Computed values

At the r²SCAN+rVV10 level, Cs$_{2}$P$_{3}$ (110) (space group Fmmm) (outermost layer Cs, subsurface 2 P, from the bulk band edges) shows an IP of 2.71 eV.
At the hybrid DFT (HSE06) level, the (010) surface of Ba2SnTe2Se2 (space group P21/m) (ending in Se over Ba2SnTe2, from the bulk band edges) shows an IP of 5.55 eV.